According to r2SCAN, the CrO32Sn15 (011) surface in Fmmm (remark: may be polar) has a γ_surf of 1.43 J/m2.

At the r2SCAN level, Sc6SbSe3 in P21/m shows a magnetic moment per atom of 0.00 Bohr magnetons per atom.

At the r2SCAN level, BIr6Th2 in Fm-3m shows a formation energy from the elements of -0.78 eV/atom.

At the r²SCAN+U+rVV10 level, MgNi2O4 in I41/amd shows an incompressibility of 173 GPa.

At the r2SCAN level, the Mg2N8Si5 (110) surface in Pmn21 shows a γ_surf of 1.85 J/m2.

According to r²SCANh, Ca7Ge16O40Sr in Cm has a calculated band gap with SOC of 4.71 eV, a volumetric mass density of 5.19 g/cm3 and an energy relative to competing phases of 7 meV/atom.

At the r2SCAN level, the (010) surface of Zr2O in Pbcn shows a γ_surf of 1.92 J/m2.

According to r2SCAN, Ga15Ir24La8Zn in Cmm2 has a formation energy from the elements of -0.74 eV/atom.

According to r2SCAN, NSi3Zr5 in P63/mcm has an elongation of the Wulff polyhedron of 1, an equilibrium morphology flatness of 1.13, a percentage of total facet area from the dominant form in the equilibrium morphology of 47 %, a mean surface energy of the equilibrium morphology of 1.99 J/m2, a 5 nm particle formation energy of -0.905 eV/atom and a Wulff shape sphericity Ψ of 0.96.

According to r²SCAN+rVV10, the (11-20) surface of LuGaO3 in P63cm has an electron affinity at the semilocal level of 3.05 eV and an ionization potential (semilocal DFT) of 6.36 eV.

At the LDA level, AlTiN2 in R-3m shows an average volume per atom of 8.6 Å3/atom.

According to r2SCAN, Sb10Sr11 in Immm has a formation energy from the elements of -1.19 eV/atom.

According to r2SCAN, FeNi8 in I4/mmm has an incompressibility of 219 GPa.

At the DD-r²SCANH with spin-orbit coupling level, Al2Hg3Se6 in R3 shows an E_g^dir − E_g (DD-r2SCANH) of 0.00 eV.

At the r2SCAN level, CoGa2Sm in Cmmm shows a volumetric mass density of 7.80 g/cm3, an energy relative to competing phases of 67 meV/atom and a N(E_F) of 0.53 per eV per atom.

According to r2SCAN, the (112) surface of TaW3 in Immm has a γ_surf of 3.38 J/m2.

At the r2SCAN level, the Cu2HfSn (110) surface in Fm-3m shows a r2SCAN molecular adsorption energy of H2O of -1.04 eV.

According to r²SCAN+rVV10, GaGeKSe4 in Pnnm has a magnetic moment per atom of 0.00 Bohr magnetons per atom.

At the r²SCAN+U level, the F8Mn3Tl2 (110) surface in Cmmm (remark: may be polar) shows a γ_surf of 0.50 J/m2.

According to a calculation of effective masses (r²SCAN on HSE06's structure, without spin-orbit coupling), Ga2O5Pb in Cmcm has a splitting between the top two valence bands at the VBM of 0.34 eV.

At the G0W0@r²SCAN level, O6Si2Zr in C2/c (start: r²SCAN) shows a lowest direct r2SCAN+G0W0 bandgap of 8.43 eV and a direct QP gap minus fundamental QP gap (G_0W_0 from r2SCAN) of 0.14 eV.

At the r2SCAN level, CaGa6Rh in P4/mmm shows a volumetric mass density of 6.31 g/cm3, an energy relative to competing phases of 13 meV/atom, an atomisation energy per atom of 3.54 eV/atom and a N(E_F) of 0.29 per eV per atom.

According to r2SCAN, AgGaGe2Se6 in Cc has a formation energy from the elements of -0.40 eV/atom.

According to r²SCAN+rVV10, the NZr2 (310) surface in P42/mnm has a WF of 3.84 eV.